{"compound": "Co2Ni2Ge3Si5", "space_group": "No. 8", "system": "Fe_Co center (next to 4 Ge and 4 Si), Fe doping level: 25%", "method": "DFT-r2SCAN", "near-Fermi-level density of states (DOS, window half-width ≈ 0.4 eV) [states/eV per atom]": 0.277}
{"compound": "Ta5CN4", "space_group": "P-6m2", "method": "optB88-vdW", "near-Fermi-level density of states (DOS, window half-width ≈ 0.4 eV) [states/eV per atom]": 0.309}
{"compound": "cubic Laves phase TaCr2", "system": "Au_Ta center, substituted fraction x = 1/8", "method": "DFT (LDA)", "near-Fermi-level density of states (DOS, window half-width ≈ 0.4 eV) [states/eV per atom]": 0.982}
{"compound": "V5Rh4Pd", "space_group": "P4/mmm", "system": "Ti substituting for V (site 1 of 3), 20% Ti", "method": "LAK", "near-Fermi-level density of states (DOS, window half-width ≈ 0.4 eV) [states/eV per atom]": 1.019}
{"compound": "Hf4TaSSe9", "space_group": "P1", "system": "neutral Hf vacancy (site 2 of 4), 30-atom cell", "method": "rVV10", "remark": "doubtful: the cell, or its vacuum, may be too small for this result", "near-Fermi-level density of states (DOS, window half-width ≈ 0.4 eV) [states/eV per atom]": 0.148}
{"compound": "Ta4SiSe8", "space_group": "No. 216", "method": "DFT (LDA)", "near-Fermi-level density of states (DOS, window half-width ≈ 0.4 eV) [states/eV per atom]": 0.562}
{"compound": "Ce2Br5", "space_group": "P21/m", "method": "MS1", "remark": "doubtful: the run may have ended in a false, metastable or unconverged electronic or spin state", "near-Fermi-level density of states (DOS, window half-width ≈ 0.4 eV) [states/eV per atom]": 0.708}
{"compound": "Ta2VW3", "space_group": "P4/mmm", "method": "DFT-HSE06", "near-Fermi-level density of states (DOS, window half-width ≈ 0.4 eV) [states/eV per atom]": 0.675}
{"compound": "shandite Co3Sn2Se2", "system": "neutral Co_Se center, 28-atom supercell", "method": "DFT-r2SCAN", "near-Fermi-level density of states (DOS, window half-width ≈ 0.4 eV) [states/eV per atom]": 0.404, "near-EF spin polarization [%]": -13.40, "highest spin magnetic moment among all atomic sites [Bohr magnetons]": 2.035}
{"compound": "Hf5Ge3", "space_group": "P63/mcm", "system": "Sb substituting for Ge, 1 in 12", "method": "DFT-r2SCAN", "near-Fermi-level density of states (DOS, window half-width ≈ 0.4 eV) [states/eV per atom]": 0.481}
{"compound": "Ge5Si5C2", "space_group": "No. 1", "method": "GFN1-xTB (tight binding)", "near-Fermi-level density of states (DOS, window half-width ≈ 0.4 eV) [states/eV per atom]": 0.164}
{"compound": "Hf2ZrN", "space_group": "No. 65", "system": "C_N center, substituted fraction x = 1/9", "method": "DFT-r2SCAN", "near-Fermi-level density of states (DOS, window half-width ≈ 0.4 eV) [states/eV per atom]": 0.521}
{"compound": "PuH3", "space_group": "No. 194", "method": "GAM", "near-Fermi-level density of states (DOS, window half-width ≈ 0.4 eV) [states/eV per atom]": 1.155, "near-EF spin polarization [%]": 99.84, "highest spin magnetic moment among all atomic sites [Bohr magnetons]": 5.039}
{"compound": "HfTiCrIr", "space_group": "No. 139", "method": "optPBE-vdW", "near-Fermi-level density of states (DOS, window half-width ≈ 0.4 eV) [states/eV per atom]": 0.828, "near-EF spin polarization [%]": -28.66, "highest spin magnetic moment among all atomic sites [Bohr magnetons]": 0.922, "ΔE_mix vs. P4/mmm Hf2CrIr and P4/mmm Ti2CrIr [meV/atom]": 32.68}
{"compound": "FePt2Ni", "space_group": "No. 123", "system": "Al_Ni center, substituted fraction x = 1/8", "method": "DFT-HSE06", "remark": "doubtful: the run may have ended in a false, metastable or unconverged electronic or spin state", "near-Fermi-level density of states (DOS, window half-width ≈ 0.4 eV) [states/eV per atom]": 0.290, "near-EF spin polarization [%]": -37.93, "total magnetization of the cell [Bohr magnetons]": 42.52, "highest spin magnetic moment among all atomic sites [Bohr magnetons]": 3.700}
{"compound": "TiCoNi2Si2", "space_group": "P21/m", "system": "neutral Ni vacancy (4-fold site), 24-atom cell", "method": "HISS", "near-Fermi-level density of states (DOS, window half-width ≈ 0.4 eV) [states/eV per atom]": 0.362}